Calculated properties

compound  case  method  Cd effective coordination number  d_mean(Cd), bond length [Å]  Zr effective coordination number  d_mean(Zr), bond length [Å]  O effective coordination number  d_mean(O), bond length [Å]
Cd-substituted Pbca ZrO2 (antipolar orthorhombic), Cd/(all cations) = 6.25%, compensating O vacancy site fraction = 3.12%  zero stress, one Zr30Cd2O62 special quasirandom structure (SQS)  r2SCAN+rVV10  5.4  2.276  6.7  2.142  3.4  2.145